Relaxed structures from a DFT study of H2O adsorbed on Ru(10-15) precovered with 1.2 dmbd per nm²

They can include metastable forms and reference structures, such as a clean host or a free molecule. Learned potentials proposed many of the starting structures, and made any amorphous part.

A slab (C12H22ORu100), relaxed in rev-vdW-DF2 with the first 50 atoms held:
135
Lattice="14.2115 0 0 -6.4626 11.9131 0 0 0 25" pbc="T T F"
Ru 7.378 0.919 6
Ru 6.086 3.301 6
Ru 4.793 5.684 6
Ru 3.501 8.067 6
Ru 2.208 10.449 6
Ru 0.273 0.148 6.134
Ru -1.02 2.53 6.134
Ru -2.312 4.913 6.134
Ru -3.605 7.296 6.134
Ru -4.897 9.678 6.134
Ru 4.793 1.058 6.803
Ru 3.501 3.441 6.803
Ru 2.208 5.824 6.803
Ru 0.916 8.206 6.803
Ru -0.377 10.589 6.803
Ru 11.899 0.287 6.937
Ru 10.607 2.67 6.937
Ru 9.314 5.053 6.937
Ru 8.022 7.435 6.937
Ru 6.729 9.818 6.937
Ru 2.208 1.198 7.607
Ru 0.916 3.581 7.607
Ru -0.377 5.963 7.607
Ru -1.669 8.346 7.607
Ru -2.962 10.729 7.607
Ru 9.314 0.427 7.741
Ru 8.022 2.81 7.741
Ru 6.729 5.192 7.741
Ru 5.437 7.575 7.741
Ru 4.144 9.957 7.741
Ru -0.377 1.338 8.411
Ru -1.669 3.72 8.411
Ru -2.962 6.103 8.411
Ru -4.254 8.485 8.411
Ru -5.547 10.868 8.411
Ru 6.729 0.567 8.544
Ru 5.437 2.949 8.544
Ru 4.144 5.332 8.544
Ru 2.852 7.714 8.544
Ru 1.559 10.097 8.544
Ru 11.25 1.477 9.214
Ru 9.957 3.86 9.214
Ru 8.665 6.242 9.214
Ru 7.372 8.625 9.214
Ru 6.08 11.008 9.214
Ru 4.144 0.706 9.348
Ru 2.852 3.089 9.348
Ru 1.559 5.471 9.348
Ru 0.267 7.854 9.348
Ru -1.026 10.237 9.348
Ru 8.672 1.62 10.023
Ru 7.373 4.01 10.021
Ru 6.087 6.39 10.018
Ru 4.801 8.77 10.013
Ru 3.504 11.151 10.022
Ru 1.57 0.853 10.117
Ru 0.274 3.238 10.115
Ru -1.025 5.614 10.114
Ru -2.317 7.996 10.117
Ru -3.609 10.379 10.114
Ru 6.077 1.763 10.767
Ru 4.783 4.136 10.805
Ru 3.497 6.524 10.791
Ru 2.197 8.905 10.793
Ru 0.901 11.293 10.776
Ru 13.171 0.976 10.941
Ru 11.889 3.353 10.939
Ru 10.591 5.738 10.921
Ru 8 10.514 10.942
Ru 9.298 8.119 10.951
Ru -0.407 9.018 11.616
Ru -1.7 11.414 11.627
Ru 10.575 1.112 11.733
Ru 3.497 1.882 11.65
Ru 9.29 3.494 11.704
Ru 2.187 4.265 11.657
Ru 8.008 5.878 11.726
Ru 0.887 6.657 11.653
Ru 6.716 8.274 11.745
Ru 5.406 10.648 11.751
Ru 0.855 2.018 12.332
Ru -0.387 4.414 12.322
Ru -1.712 6.801 12.327
Ru -3.002 9.172 12.329
Ru -4.297 11.558 12.338
Ru 7.966 1.253 12.465
Ru 6.657 3.634 12.477
Ru 5.377 6.001 12.477
Ru 4.089 8.397 12.472
Ru 2.823 10.783 12.457
Ru 12.607 2.214 13.123
Ru 11.292 4.565 13.143
Ru 10.032 6.98 13.145
Ru 8.701 9.372 13.094
Ru 7.42 11.741 13.092
Ru 2.892 6.226 13.225
Ru 5.472 1.398 13.292
Ru 4.189 3.841 13.276
Ru 1.617 8.541 13.267
Ru 0.277 10.926 13.286
H 2.627 2.175 14.531
H 2.013 3.572 14.732
H 8.906 3.648 14.797
O 2.828 3.058 14.936
C 11.575 3.337 15.008
H 8.025 5.156 15.053
C 0.785 9.761 15.129
H 10.707 2.704 15.209
C 10.171 5.412 15.174
H -1.897 10.182 15.162
H 8.592 0.996 15.254
C 11.479 4.772 15.252
C 10.009 6.846 15.29
C 0.764 11.205 15.334
C -0.52 11.897 15.349
C 5.861 1.43 15.41
H 12.53 2.885 15.351
C 8.913 4.589 15.367
H -1.444 6.531 15.375
H -0.077 9.164 15.444
H 1.754 9.284 15.403
H 2.92 11.331 15.403
H -0.602 4.981 15.521
H -2.68 11.734 15.454
H 6.766 1.995 15.648
C 8.503 0.001 15.719
H 9.035 7.183 15.663
H -3.367 7.441 15.671
C -1.789 11.137 15.696
C -1.529 5.513 15.785
H 4.967 1.839 15.895
H 8.809 4.345 16.441
H 8.549 0.133 16.816
H -1.797 10.929 16.782
H -1.586 5.588 16.887

A slab (C12H22ORu100), relaxed in rev-vdW-DF2 with the first 50 atoms held:
135
Lattice="14.2115 0 0 -6.4626 11.9131 0 0 0 25" pbc="T T F"
Ru 7.378 0.919 6
Ru 6.086 3.301 6
Ru 4.793 5.684 6
Ru 3.501 8.067 6
Ru 2.208 10.449 6
Ru 0.273 0.148 6.134
Ru -1.02 2.53 6.134
Ru -2.312 4.913 6.134
Ru -3.605 7.296 6.134
Ru -4.897 9.678 6.134
Ru 4.793 1.058 6.803
Ru 3.501 3.441 6.803
Ru 2.208 5.824 6.803
Ru 0.916 8.206 6.803
Ru -0.377 10.589 6.803
Ru 11.899 0.287 6.937
Ru 10.607 2.67 6.937
Ru 9.314 5.053 6.937
Ru 8.022 7.435 6.937
Ru 6.729 9.818 6.937
Ru 2.208 1.198 7.607
Ru 0.916 3.581 7.607
Ru -0.377 5.963 7.607
Ru -1.669 8.346 7.607
Ru -2.962 10.729 7.607
Ru 9.314 0.427 7.741
Ru 8.022 2.81 7.741
Ru 6.729 5.192 7.741
Ru 5.437 7.575 7.741
Ru 4.144 9.957 7.741
Ru -0.377 1.338 8.411
Ru -1.669 3.72 8.411
Ru -2.962 6.103 8.411
Ru -4.254 8.485 8.411
Ru -5.547 10.868 8.411
Ru 6.729 0.567 8.544
Ru 5.437 2.949 8.544
Ru 4.144 5.332 8.544
Ru 2.852 7.714 8.544
Ru 1.559 10.097 8.544
Ru 11.25 1.477 9.214
Ru 9.957 3.86 9.214
Ru 8.665 6.242 9.214
Ru 7.372 8.625 9.214
Ru 6.08 11.008 9.214
Ru 4.144 0.706 9.348
Ru 2.852 3.089 9.348
Ru 1.559 5.471 9.348
Ru 0.267 7.854 9.348
Ru -1.026 10.237 9.348
Ru 8.672 1.62 10.015
Ru 7.377 4.006 10.015
Ru 6.087 6.384 10.021
Ru 4.794 8.768 10.025
Ru 3.495 11.159 10.019
Ru 1.562 0.85 10.115
Ru 0.267 3.232 10.119
Ru -1.025 5.614 10.114
Ru -2.307 8.001 10.12
Ru -3.6 10.383 10.117
Ru 6.08 1.759 10.795
Ru 4.781 4.141 10.794
Ru 3.486 6.53 10.777
Ru 2.203 8.909 10.765
Ru 0.916 11.286 10.793
Ru 13.175 0.972 10.92
Ru 9.293 8.126 10.939
Ru 8.013 10.5 10.938
Ru 11.883 3.366 10.959
Ru 10.589 5.742 10.955
Ru 2.18 4.251 11.615
Ru 0.886 6.652 11.628
Ru 10.597 1.115 11.728
Ru 3.479 1.892 11.655
Ru 9.296 3.5 11.709
Ru 7.992 5.885 11.748
Ru 6.698 8.259 11.734
Ru -0.384 9.029 11.653
Ru 5.407 10.643 11.707
Ru -1.694 11.416 11.66
Ru 0.874 2.038 12.326
Ru -0.425 4.408 12.333
Ru -1.717 6.783 12.339
Ru -3.002 9.172 12.336
Ru -4.263 11.564 12.316
Ru 7.971 1.248 12.479
Ru 6.67 3.628 12.479
Ru 5.407 6.018 12.461
Ru 4.087 8.399 12.468
Ru 2.792 10.78 12.479
Ru 12.625 2.203 13.149
Ru 11.286 4.602 13.136
Ru 10.003 7.003 13.088
Ru 8.735 9.361 13.123
Ru 7.417 11.709 13.139
Ru 5.489 1.436 13.233
Ru 0.313 10.984 13.23
Ru 4.2 3.782 13.27
Ru 2.857 6.164 13.287
Ru 1.568 8.565 13.295
H 9.555 3.142 14.427
H 9.185 4.602 14.745
O 9.929 3.965 14.839
H 5.062 10.837 14.865
C 7.735 10.468 14.995
H 10.689 0.449 15.148
C 3.366 5.013 15.139
H 0.681 5.371 15.107
C 12.844 0.658 15.195
H 6.86 9.853 15.222
C 7.677 11.904 15.239
H 1.263 1.72 15.315
C 12.721 2.095 15.296
C 3.309 6.457 15.342
C 2.01 7.119 15.338
H 4.63 8.195 15.274
H 8.69 9.998 15.32
H 2.515 4.398 15.447
H 4.344 4.56 15.417
H 5.46 6.638 15.431
H -0.147 6.906 15.38
C 1.892 8.563 15.422
C 5.112 11.776 15.434
H 2.071 0.151 15.452
H -0.619 2.672 15.623
C 0.75 6.328 15.646
C 1.164 0.707 15.734
H 11.781 2.47 15.715
C 4.563 7.198 15.739
H 2.774 9.148 15.696
H 0.972 8.934 15.889
H 5.038 11.536 16.511
H 0.717 6.114 16.73
H 1.135 0.792 16.837
H 4.595 7.331 16.837

A slab (C12H22ORu100), relaxed in rev-vdW-DF2 with the first 50 atoms held:
135
Lattice="14.2115 0 0 -6.4626 11.9131 0 0 0 25" pbc="T T F"
Ru 7.378 0.919 6
Ru 6.086 3.301 6
Ru 4.793 5.684 6
Ru 3.501 8.067 6
Ru 2.208 10.449 6
Ru 0.273 0.148 6.134
Ru -1.02 2.53 6.134
Ru -2.312 4.913 6.134
Ru -3.605 7.296 6.134
Ru -4.897 9.678 6.134
Ru 4.793 1.058 6.803
Ru 3.501 3.441 6.803
Ru 2.208 5.824 6.803
Ru 0.916 8.206 6.803
Ru -0.377 10.589 6.803
Ru 11.899 0.287 6.937
Ru 10.607 2.67 6.937
Ru 9.314 5.053 6.937
Ru 8.022 7.435 6.937
Ru 6.729 9.818 6.937
Ru 2.208 1.198 7.607
Ru 0.916 3.581 7.607
Ru -0.377 5.963 7.607
Ru -1.669 8.346 7.607
Ru -2.962 10.729 7.607
Ru 9.314 0.427 7.741
Ru 8.022 2.81 7.741
Ru 6.729 5.192 7.741
Ru 5.437 7.575 7.741
Ru 4.144 9.957 7.741
Ru -0.377 1.338 8.411
Ru -1.669 3.72 8.411
Ru -2.962 6.103 8.411
Ru -4.254 8.485 8.411
Ru -5.547 10.868 8.411
Ru 6.729 0.567 8.544
Ru 5.437 2.949 8.544
Ru 4.144 5.332 8.544
Ru 2.852 7.714 8.544
Ru 1.559 10.097 8.544
Ru 11.25 1.477 9.214
Ru 9.957 3.86 9.214
Ru 8.665 6.242 9.214
Ru 7.372 8.625 9.214
Ru 6.08 11.008 9.214
Ru 4.144 0.706 9.348
Ru 2.852 3.089 9.348
Ru 1.559 5.471 9.348
Ru 0.267 7.854 9.348
Ru -1.026 10.237 9.348
Ru 8.668 1.62 10.024
Ru 7.376 4 10.022
Ru 6.084 6.391 10.015
Ru 4.799 8.767 10.012
Ru 3.506 11.144 10.019
Ru 1.563 0.845 10.116
Ru 0.273 3.227 10.114
Ru -1.015 5.616 10.121
Ru -2.306 7.996 10.118
Ru -3.604 10.373 10.116
Ru 6.081 1.748 10.777
Ru 4.782 4.134 10.796
Ru 3.496 6.524 10.794
Ru 2.203 8.912 10.794
Ru 0.914 11.285 10.764
Ru 13.171 0.984 10.919
Ru 11.878 3.374 10.939
Ru 7.998 10.518 10.946
Ru 10.587 5.754 10.956
Ru 9.306 8.113 10.954
Ru 3.459 1.892 11.617
Ru -1.696 11.416 11.624
Ru 10.575 1.112 11.708
Ru 9.283 3.492 11.733
Ru 2.191 4.266 11.654
Ru 7.994 5.873 11.717
Ru 0.89 6.651 11.659
Ru 6.713 8.267 11.746
Ru -0.398 9.053 11.657
Ru 5.42 10.656 11.727
Ru 0.888 2.01 12.324
Ru -0.388 4.422 12.318
Ru -1.715 6.776 12.346
Ru -3.005 9.159 12.339
Ru -4.285 11.549 12.326
Ru 7.976 1.232 12.469
Ru 6.698 3.636 12.465
Ru 5.387 5.995 12.479
Ru 4.099 8.385 12.474
Ru 2.802 10.762 12.477
Ru 12.57 2.211 13.142
Ru 11.332 4.579 13.118
Ru 10.012 6.97 13.131
Ru 8.716 9.356 13.089
Ru 7.444 11.751 13.143
Ru 2.902 6.199 13.23
Ru 1.623 8.567 13.23
Ru 5.437 1.415 13.29
Ru 4.173 3.838 13.27
Ru 0.279 10.936 13.296
H 8.429 5.411 14.431
H 10.535 0.714 14.824
H 7.94 6.835 14.76
O 8.73 6.256 14.857
C 11.727 3.125 15.016
C 4.726 2.432 15.146
H 4.862 11.071 15.086
H -2.887 11.888 15.085
C 12.708 0.82 15.179
C 12.884 2.267 15.245
H 10.728 2.743 15.244
C 5.762 0.147 15.335
H 8.082 1.788 15.308
H 0.851 2.389 15.326
H 11.877 4.175 15.347
C 7.362 11.819 15.291
C 11.333 0.214 15.391
C 5.906 1.599 15.356
H 3.742 2.045 15.43
H 4.869 3.495 15.439
H -2.046 10.361 15.358
C 0.45 11.183 15.426
H 7.204 3.312 15.53
H 0.014 3.942 15.481
C -2.049 11.426 15.629
H 0.57 0.288 15.659
C -0.041 2.877 15.75
H 7.12 10.822 15.677
H 1.416 11.608 15.707
C 7.201 2.242 15.79
H 0.264 10.205 15.885
H 11.082 0.269 16.467
H -2.255 11.508 16.712
H 7.324 2.149 16.885
H 0.012 2.792 16.851

A slab (C12H22ORu100), relaxed in rev-vdW-DF2 with the first 50 atoms held:
135
Lattice="14.2115 0 0 -6.4626 11.9131 0 0 0 25" pbc="T T F"
Ru 7.378 0.919 6
Ru 6.086 3.301 6
Ru 4.793 5.684 6
Ru 3.501 8.067 6
Ru 2.208 10.449 6
Ru 0.273 0.148 6.134
Ru -1.02 2.53 6.134
Ru -2.312 4.913 6.134
Ru -3.605 7.296 6.134
Ru -4.897 9.678 6.134
Ru 4.793 1.058 6.803
Ru 3.501 3.441 6.803
Ru 2.208 5.824 6.803
Ru 0.916 8.206 6.803
Ru -0.377 10.589 6.803
Ru 11.899 0.287 6.937
Ru 10.607 2.67 6.937
Ru 9.314 5.053 6.937
Ru 8.022 7.435 6.937
Ru 6.729 9.818 6.937
Ru 2.208 1.198 7.607
Ru 0.916 3.581 7.607
Ru -0.377 5.963 7.607
Ru -1.669 8.346 7.607
Ru -2.962 10.729 7.607
Ru 9.314 0.427 7.741
Ru 8.022 2.81 7.741
Ru 6.729 5.192 7.741
Ru 5.437 7.575 7.741
Ru 4.144 9.957 7.741
Ru -0.377 1.338 8.411
Ru -1.669 3.72 8.411
Ru -2.962 6.103 8.411
Ru -4.254 8.485 8.411
Ru -5.547 10.868 8.411
Ru 6.729 0.567 8.544
Ru 5.437 2.949 8.544
Ru 4.144 5.332 8.544
Ru 2.852 7.714 8.544
Ru 1.559 10.097 8.544
Ru 11.25 1.477 9.214
Ru 9.957 3.86 9.214
Ru 8.665 6.242 9.214
Ru 7.372 8.625 9.214
Ru 6.08 11.008 9.214
Ru 4.144 0.706 9.348
Ru 2.852 3.089 9.348
Ru 1.559 5.471 9.348
Ru 0.267 7.854 9.348
Ru -1.026 10.237 9.348
Ru 8.668 1.621 10.024
Ru 7.376 4 10.022
Ru 6.084 6.391 10.015
Ru 4.799 8.767 10.012
Ru 3.506 11.143 10.019
Ru 1.563 0.845 10.116
Ru 0.273 3.227 10.114
Ru -1.015 5.616 10.121
Ru -2.306 7.996 10.118
Ru -3.605 10.373 10.116
Ru 6.081 1.748 10.776
Ru 4.782 4.134 10.796
Ru 3.497 6.524 10.794
Ru 2.203 8.912 10.793
Ru 0.914 11.285 10.766
Ru 13.171 0.984 10.919
Ru 11.878 3.374 10.938
Ru 7.998 10.518 10.946
Ru 10.588 5.754 10.955
Ru 9.306 8.113 10.954
Ru 3.459 1.891 11.617
Ru -1.696 11.416 11.625
Ru 10.575 1.112 11.707
Ru 9.283 3.492 11.733
Ru 2.191 4.266 11.654
Ru 7.994 5.873 11.717
Ru 0.89 6.651 11.659
Ru 6.713 8.267 11.746
Ru -0.398 9.052 11.656
Ru 5.421 10.656 11.727
Ru 0.888 2.011 12.324
Ru -0.389 4.422 12.318
Ru -1.716 6.777 12.346
Ru -3.006 9.16 12.34
Ru -4.284 11.549 12.326
Ru 7.978 1.234 12.467
Ru 6.697 3.636 12.465
Ru 5.387 5.995 12.479
Ru 4.099 8.385 12.474
Ru 2.804 10.761 12.477
Ru 12.567 2.211 13.141
Ru 11.33 4.578 13.117
Ru 10.012 6.97 13.13
Ru 8.716 9.357 13.089
Ru 7.444 11.752 13.144
Ru 2.902 6.199 13.231
Ru 1.623 8.567 13.229
Ru 5.438 1.413 13.289
Ru 4.172 3.835 13.269
Ru 0.283 10.937 13.294
H 8.423 5.418 14.432
H 10.541 0.683 14.822
H 7.946 6.844 14.768
O 8.732 6.259 14.859
C 11.702 3.113 15.008
C 4.719 2.412 15.145
H 4.889 11.052 15.093
H -2.852 11.842 15.113
C 12.712 0.82 15.179
C 12.868 2.27 15.244
H 10.706 2.717 15.226
C 5.795 0.145 15.337
H 8.085 1.832 15.302
H 0.833 2.425 15.338
H 11.834 4.165 15.343
C 7.378 11.834 15.292
C 11.346 0.196 15.393
C 5.912 1.6 15.353
H 3.74 2.009 15.425
H 4.841 3.477 15.439
H -1.979 10.332 15.38
C 0.5 11.203 15.419
H 7.177 3.337 15.524
H -0.028 3.965 15.488
C -2 11.398 15.648
H 0.583 0.317 15.653
H 7.149 10.837 15.685
H 1.464 11.648 15.679
C 7.196 2.268 15.785
C -0.068 2.899 15.756
H 0.341 10.226 15.892
H 11.092 0.253 16.468
H -2.194 11.479 16.734
H 7.322 2.178 16.88
H -0.022 2.815 16.858
